Simulation summary

DFT (r2SCAN) predicts that BaSrSn4 [F-43m] has a density of states at the Fermi energy of 0.084 per eV per atom.
DFT (r2SCAN) predicts that tetragonal PdRhZr4 [P4/mcc, #124] has a lightness (L*) of 82, a CIE a* of -1, a CIELAB b* of 6 and a CIELAB chroma C* of 6.
r2SCAN+rVV10 predicts that K2RhCl6 [Fm-3m] has a magnetic moment per atom of 0.11 Bohr magnetons per atom.
DFT (r2SCAN) predicts that monoclinic InPd8Se2 [Cm, #8] has an average QTAIM atomic volume of Pd of 16.4 Å^3, an average QTAIM atomic volume of In of 15.7 Å^3 and an average QTAIM atomic volume of Se of 15.9 Å^3.
DFT (r2SCAN) gives Ni6SiAs [P4/mmm] a principal component of the electric field gradient at the silicon site of -0.56 ×10²¹ V/m², a Si-site field-gradient asymmetry parameter of 0.00, a principal component of the electric field gradient at the arsenic site of 2.71 ×10²¹ V/m², an As-site field-gradient asymmetry parameter of 0.00, an absolute value of eQV_zz/h at the arsenic nucleus of 20.4 MHz and a highest ν_NQR(As) of 10.2 MHz.
DFT (r2SCAN) gives orthorhombic CoCuSc [Imma, #74] a calculated bandgap of 0.00 eV.
r2SCAN+rVV10 predicts that BiAlSe2 [R-3m] has a lightness (L*) of 68, a CIE a* of -14, a CIELAB b* of -2 and a CIELAB chroma C* of 14.
r2SCAN+rVV10 gives tetragonal Br2Cs2F4Ti [I4/mmm, #139] a number of electrons in occupied 2p states per F atom of 5.6 and a barycentre of the filled part of the F 2p band referenced to the valence band edge Ev of -3.36 eV.